DFT results

| Crystal | Case | Theory | Remark | Result |
|---|---|---|---|---|
| Al3Ca deposited on a-HfO2 | - | r2SCAN | a learned potential made the glass | Φ_m,vac (separated metal slab) 2.788 eV; unrelaxed W_ad 2.040 J m⁻² |
| interstitial sodium impurity at the film-substrate interface of Si0.5Ge0.5 on Si(110) | 1.19 x 10^14 cm^-2 | r2SCAN | the alloy is an ordered stand-in | relative energy of an interstitial in bulk silicon (main interface site as zero) 0.27 eV; relative energy of the interface interstitial (main interface site as zero) 0.00 eV; energy of an interstitial in Si0.5Ge0.5 away from the interface, relative to the main interface site 0.00 eV |